Simulation summary

When the In0.625Al0.0625Ga0.3125As–In0.25Ga0.75As0.5625Sb0.4375 heterointerface (substrate: InP(001)) is calculated with HSE06+SOC, the electron barrier from the first layer into the second is 0.314 eV, the hole barrier from the first layer into the second is -0.453 eV, the calculated first layer's gap is 0.630 eV and the calculated second layer's gap is 0.491 eV. When the AlSb–Ga0.9375In0.0625Sb heterointerface (substrate: GaSb(001)) is calculated with HSE06+SOC, the electron barrier from the first layer into the second is -0.490 eV, the hole barrier from the first layer into the second is -0.467 eV, the calculated first layer's gap is 1.456 eV and the calculated second layer's gap is 0.499 eV. When In0.375Al0.625P/In0.25Al0.75As on GaAs(001) is calculated with HSE06+SOC, the electron barrier from the first layer into the second is 0.150 eV, the hole barrier from the first layer into the second is -0.500 eV, the calculated first layer's gap is 2.141 eV and the calculated second layer's gap is 1.791 eV. We ran HSE06+SOC on the InP0.8125As0.1875–InAs heterointerface (substrate: InP(001)) and found that its electron barrier from the first layer into the second is -0.386 eV, its hole barrier from the first layer into the second is -0.462 eV, its calculated first layer's gap is 1.166 eV and its calculated second layer's gap is 0.319 eV. We ran HSE06+SOC on the Al0.125Ga0.875As0.75Sb0.25–In0.375Al0.625As0.875Sb0.125 heterointerface (substrate: InP(001)) and found that its electron barrier from the first layer into the second is 0.242 eV, its hole barrier from the first layer into the second is 0.385 eV, its calculated first layer's gap is 0.770 eV and its calculated second layer's gap is 1.397 eV. When the Ge0.0625Si0.9375–Ge0.21875Si0.78125 heterointerface (substrate: Si(001)) is calculated with HSE06+SOC, the electron barrier from the first layer into the second is 0.048 eV, the hole barrier from the first layer into the second is -0.165 eV, the calculated first layer's gap is 1.073 eV and the calculated second layer's gap is 0.956 eV. We ran a dielectric-dependent hybrid+SOC on the KTaO3–K0.5Ag0.5Ta0.75Nb0.25O3 heterointerface (substrate: KTaO3(001)) (remark: this method failed a lab check: barrier for electrons) and found that its electron barrier from the first layer into the second is -0.234 eV. When ZnO/Mg0.1875Zn0.8125O on ZnO(10−10) is calculated with HSE06+SOC, the electron barrier from the first layer into the second is 0.232 eV, the calculated first layer's gap is 2.471 eV and the calculated second layer's gap is 2.844 eV.